Computed values

Q: What does PBEsol at r2SCAN's lattice give for substitutional N complexed with a Ni interstitial defect in diamond cubic Si (Fd-3m) (charge state +1, Cs symmetry) (remark: the structure may be metastable in r2SCAN; further local modes may be missing)?
A: The mean distance from N to 3 Si neighbours (for the defect's N, 64-site cell, one k-point) is 1.914 Å.